| Compound | System | Functional | Remark | Result |
|---|---|---|---|---|
| B1-phase AlN with Be occupying 4.17% and Ge occupying 4.17% of cation sites | no applied stress, one SQS realization with cell contents Al44Be2Ge2N48 | r²SCAN+rVV10 | the same calculation in HSE06 missed its lab check | calculated E_g (counting any defect levels) 3.72 eV |
| the reaction HCHO* → CH2* + O* on Co/Si-terminated CoSi2(110) | - | r²SCAN+rVV10//rev-vdW-DF2 | the same calculation in rev-vdW-DF2 missed its lab check | forward activation barrier from the adsorbed reactant 0.58 eV; E_TS − E(gas-phase reactant) -1.60 eV |
| SiHI2 adsorbed on Si-terminated tetragonal MoSi2(112) precovered with 4.0 N(CH3)2 per nm² | 1.24 nm² cell | optB88-vdW//rev-vdW-DF2 | the same calculation in rev-vdW-DF2 missed its lab check on clean surfaces; the surface itself rearranges; an adsorbed state may be short-lived | change in E_ads with respect to the pristine surface (positive = less strongly bound) 1.14 eV |
| isolated Pd adatom at the A step of stepped Ru(0001) (square microfacet) | - | RPBE | - | E(step foot) − E(terrace) -0.795 eV |